DFT results

amorphous Zr2Al2O7, H on O's site by HSE06 (remark: this method missed its lab check; a learned potential made the glass; only 3 of 6 sites gave a value) -> standard deviation over sites of the vertical level above valence band (charge 0 to +1) 0.14 eV
amorphous Si33.33O66.67, carbon interstitial defect by HSE06 (remark: this method missed its lab check; a learned potential made the glass; HSE06 spreads holes too much in silica) -> standard deviation over sites of the vertical level above valence band (charge +2 to +1) 0.20 eV, standard deviation over sites of the vertical level above valence band (charge +1 to 0) 0.74 eV, standard deviation over sites of the vertical level above valence band (charge 0 to +1) 0.13 eV, standard deviation over sites of the vertical level above valence band (charge 0 to -1) 0.11 eV, standard deviation over sites of the vertical level above valence band (charge -1 to 0) 0.77 eV, standard deviation over sites of the vertical level above valence band (charge -2 to -1) 0.50 eV
amorphous Hf16.67Si16.67O66.67, phosphorus at the silicon position by HSE06 (remark: this method missed its lab check; a learned potential made the glass) -> standard deviation over sites of the vertical level above valence band (charge 0 to +1) 0.62 eV, standard deviation over sites of the vertical level above valence band (charge 0 to -1) 0.39 eV, standard deviation over sites of the vertical level above valence band (charge -1 to 0) 0.40 eV
amorphous W25O75, rhenium at the tungsten position by HSE06 (remark: this method missed its lab check; a learned potential made the glass; only 2 of 6 sites gave a value) -> standard deviation over sites of the vertical level above valence band (charge 0 to -1) 0.20 eV